DFT results

the reaction (CH3)2NNH2* → CH3N(CH2)NH2* + H* on Rh(111) precovered with 1.9 (Cp) per nm², 1.57 nm² cell; r²SCAN+rVV10//rev-vdW-DF2 (remark: the same calculation in rev-vdW-DF2 missed its lab check on clean surfaces' barriers; the slab's lower magnetic state isn't used); activation barrier from the adsorbed reactant: 0.71 eV
Ge (Fd-3m, no. 227), periodically ordered alloy containing 1 Be_Ge per 16 Ge lattice sites, neutral Ge15Be supercell, space group F-43m, (111)[11-2] shear, all other stress components relaxed; r2SCAN; strain normal to the plane (at 1.4% shear strain): 0.0 %; strain normal to the plane (at 3.5% shear strain): 0.0 %; strain normal to the plane (at 7% shear strain): -0.1 %; strain normal to the plane (at 10.5% shear strain): -0.3 %; strain normal to the plane (at 14% shear strain): -0.4 %; strain normal to the plane (at 17.5% shear strain): -0.4 %
the reaction Mo(N(CH3)2)4* → Mo(N(CH3)2)3* + N(CH3)2* on Mo(321) precovered with 5.4 Al per nm², 1.67 nm² cell; optB88-vdW//rev-vdW-DF2 (remark: the same calculation in rev-vdW-DF2 missed its lab check on clean surfaces' barriers); activation barrier from the adsorbed reactant: 0.08 eV; energy of the transition state relative to the gas-phase reactant: -2.67 eV
amorphous In-Ga oxide (In:Ga = 1:5), H atom (neighbours Ga at 1.58 Å (which has 3 O); nearest O at 2.62 and 2.67 Å; H at 2.23 Å) at an O vacancy holding two H (charge 0; as two H on metals; the missing O was bonded to 3 Ga; nearest metals Ga at 1.9 Å, Ga at 2.0 Å, Ga at 2.1 Å, Ga at 3.7 Å and Ga at 3.9 Å); LAK on r²SCAN geometries (remark: such values missed their lab check, which had only other elements; a learned potential made the glass); quadrupole coupling C_Q of ²H: 0.074 MHz; field-gradient asymmetry η: 0.13